Task: estimate the r²SCAN result for Ag in the symmetric tilt Σ3(111)/[1-10] GB of fcc Cu (most stable solute configuration, Γ = 1/0.66 atoms/nm²).
Answer: shortest Ag-Cu distance from the solute 2.58 Å, Bader charge of the Ag solute -0.17 e and Voronoi volume of the Ag solute 12.3 Å³